Simulation summary

Within r2SCAN meta-GGA, TlMnCrSe₃ (#11) is found to have a formation enthalpy of -0.79 eV per atom.
Within r2SCAN meta-GGA, Bi2CrO6 (Aea2) is found to have a formation enthalpy of -1.56 eV per atom.
Ba2MgZn3In4 (P-4m2) was studied in r2SCAN meta-GGA, where its formation enthalpy equals -0.39 eV per atom.
Within r2SCAN meta-GGA, Ti₂Nb₃Zn₃ (#47) is found to have a formation enthalpy of -0.12 eV per atom.
Within r²SCAN+rVV10, Bi₃Te₂S (#164) is found to have a formation enthalpy of -0.28 eV per atom.
C₁₇H₁₃NO (#2) was studied in r²SCAN+rVV10, where its formation enthalpy equals -0.04 eV per atom.
RbKSiTe₂Se (#12) was studied in r²SCAN+rVV10, where its formation enthalpy equals -0.89 eV per atom.
Within r2SCAN meta-GGA, YSc₂S (#160) is found to have a formation enthalpy of -1.03 eV per atom.
C5H6O7U (P21) was studied in r²SCAN+rVV10, where its formation enthalpy equals -1.19 eV per atom.
Within r²SCAN+U, Cd2CoNpO6 (P21/c) is found to have a formation enthalpy of -1.97 eV per atom.
Within r2SCAN meta-GGA, MnV₃S₈ (#186) is found to have a formation enthalpy of -0.91 eV per atom.
Within r²SCAN+rVV10, FrRbAt₂ (#166) is found to have a formation enthalpy of -1.50 eV per atom.
BaPdPtSn2 (P4/nmm) was studied in r2SCAN meta-GGA, where its formation enthalpy equals -0.83 eV per atom.
Within r2SCAN meta-GGA, Y2Ga3Al (Cm) is found to have a formation enthalpy of -0.68 eV per atom.
Ba₂NiCuSb₂ (#187) was studied in r²SCAN+rVV10, where its formation enthalpy equals -0.77 eV per atom.
Within r2SCAN meta-GGA, Ca₃In₂Ga₂ (#12) is found to have a formation enthalpy of -0.56 eV per atom.